DFT results

crystal; symmetry; method; avg. NN distance at the Cu site (11 neighbors) [Å]
Au7Cu2In2; C2/m; r²SCAN; 2.952